{"compound": "Rb4IrO4", "space_group": "C2/m", "method": "HSEsol", "net magnetic moment μ [μ_B/atom]": 0.11}
{"compound": "V2Ti4C3N3", "space_group": "P3m1", "method": "DFT-r2SCAN", "remark": "doubtful: two programs disagree under PBEsol", "net magnetic moment μ [μ_B/atom]": 0.21}
{"compound": "MnZrO3", "space_group": "R3c", "system": "(0001) in-plane biaxial strain of -0.75%", "method": "DFT-HSE06", "net magnetic moment μ [μ_B/atom]": 0.00}
{"compound": "AuCrTe2", "space_group": "Cm", "method": "N12", "remark": "not the ground state", "net magnetic moment μ [μ_B/atom]": 0.00}
{"compound": "Fe5Co2Ni", "space_group": "I4/mmm", "system": "(001) in-plane biaxial strain of +1%", "method": "BEEF-vdW", "net magnetic moment μ [μ_B/atom]": 2.19}
{"compound": "TiZnCd2", "space_group": "P4/mmm", "system": "lattice parameters set to TiZnIn2 values", "method": "optB86b-vdW", "net magnetic moment μ [μ_B/atom]": 0.00}
{"compound": "RbFeCl3", "space_group": "Pm-3m", "system": "-1.5% uniaxial strain along [001]", "method": "DFT-PBEsol", "net magnetic moment μ [μ_B/atom]": 0.00}
{"compound": "Cs3RhO4", "space_group": "I4/mmm", "method": "PBEsol+SOC", "net magnetic moment μ [μ_B/atom]": 0.25}